DFT results

| Formula | Case | Functional | Remark | Result |
|---|---|---|---|---|
| gas-phase reaction ZnCl(NEtMe) → ZnCl(NHMe) + C2H4 | - | CCSD(T)//PBE0-D3(BJ) | not checked against measurements | activation enthalpy at 298 K (one step) 269.8 kJ/mol |
| gas-phase reaction Al(CH2CHCH2)I2 → AlI + CH2CHCH2I | - | PBE0-D3(BJ) | the same calculation in ωB97M-V missed its lab check on main-group barriers; the saddle lies below the separated products; a bond opens before this saddle, over an unknown barrier | activation enthalpy at 298 K (one step) 227.2 kJ/mol; activation entropy at 298 K and 1 bar (one step) -10 J/(mol K) |
| vapor-phase ligand metathesis of MoF6 with BH3 giving MoHF5 and BH2F | - | r2SCAN-D4//ωB97X-D3(BJ) | not checked against measurements | activation enthalpy at 298 K (from separated reactants, singlet path) 15.3 kJ/mol |
| the gas-phase reaction Sc(Me-amd)3 → Sc(CH3NC(CH2)NCH3)(Me-amd) + HMe-amd | HMe-amd: N,N'-dimethylacetamidine, Me-amd: N,N'-dimethylacetamidinate | PBE0-D3(BJ) | the same calculation in ωB97M-V missed its lab check on main-group barriers; the saddle lies below the separated products | activation enthalpy at 298 K (one step) 158.9 kJ/mol; activation entropy at 298 K and 1 bar (one step) -59 J/(mol K) |
| the gas-phase reaction NbI5 + NH3 → NbI4(NH2) + HI | - | PBE0-D3(BJ)//ωB97M-V | not checked against measurements; the saddle lies below the separated products; the barrier from the reactants' complex may be much higher | activation enthalpy at 298 K (one step, from separated reactants) 31.0 kJ/mol |
| gas-phase reaction Si(NMe2)4 → SiH(NMe2)3 + MeN=CH2 | - | PBE0-D3(BJ) | not checked against measurements | activation enthalpy at 298 K (one step) 324.2 kJ/mol; activation entropy at 298 K and 1 bar (one step) -6 J/(mol K) |
| formation of InF2 and HF from InF3 and a free H atom via gas-phase abstraction | - | PW6B95-D3(BJ)//ωB97X-D3(BJ) | the same calculation in ωB97M-V missed its lab check on activation energies | activation enthalpy at 298 K (from separated reactants, doublet path) -8.2 kJ/mol |
| the gas-phase reaction Ga(NHtBu)3 → Ga(NH2)(NHtBu)2 + Me2C=CH2 | - | ωB97M(2)//PBE0-D3(BJ) | not checked against measurements | activation enthalpy at 298 K (one step) 274.9 kJ/mol |